Calculated properties

We ran r2SCAN on Ba3Au4In4 (Immm) and found that its barium 5d density of states at the Fermi energy per eV per barium atom is 0.53, its gold 5d density of states at the Fermi energy per eV per gold atom is 0.050, its indium 5s density of states at the Fermi energy per eV per indium atom is 0.055 and its indium 5p density of states at the Fermi energy per eV per indium atom is 0.39.